Calculated properties

crystal & space group & method & formation enthalpy [eV atom⁻¹] \\
\hline
Na$_3$LuCl$_6$ & R3, no. 146 & hybrid DFT (HSE06) & -2.16 \\
Mg$_6$GeO$_8$ & Fm-3m, no. 225 & MACE-MPA-0 (machine-learned potential) & -2.65 \\
RbKCuP & P2$_1$/m, no. 11 & DFT-PBEsol & -0.30 \\
NbRuN & P4/nmm, no. 129 & MACE-MPA-0 (machine-learned potential) & -0.55 \\